PET-OMat-S (machine-learned potential) gives ZnAg2GeTe4 in #121 an elastic constant C44 of 21.96 GPa, a Poisson's ratio (Hill average) of 0.328, a longitudinal speed of sound in a polycrystal of 3.250 km/s, a transverse speed of sound in a polycrystal of 1.646 km/s and an elastic Debye temperature of 173.7 K.
PBEsol predicts that Co4AlIn2Ge in Pmmm (+4.5% biaxial strain in the (001) plane, other dimensions held) has a lowest optical phonon at the zone centre (negative if imaginary) of 23.28 cm⁻¹.
RPA@r²SCAN predicts that FeRuZrGe in #216 has a formation energy of -0.4 eV per atom.
PBEsol predicts that Hg3La2Sr in #123 ([100]–[001] shear strain: +1.5%) has a density of states within about 0.2 eV of the Fermi level of 0.999 states/eV per atom, an energy relative to the unstrained cell of 0.512 meV/atom and a shear stress of 0.375 GPa.